First-principles data

Formula & System & Method & Remark & First moment of the minority-spin V d-derived conduction-band level, measured from the VBM [eV] & Lowest energy of the minority-spin V d-like level lying in the conduction band, measured from the valence-band maximum [eV] & Upper edge of the minority-spin V d resonance in the conduction band relative to the VBM [eV] & Degree of filling of the minority-spin vanadium d impurity level lying in the conduction band [%] & Minority-spin V d conduction-band level weight on V [%] \\
\hline
V-doped SiGe (F-43m, 3.7×10²⁰ cm⁻³, 1.56% of Si sites substituted) & ordered alloy, periodic array of neutral dopants, at the undoped r2SCAN lattice, no spin-orbit coupling & DFT (r2SCAN) & not checked against measurements & 1.94 & 1.60 & 2.27 & 0.0 & 32 \\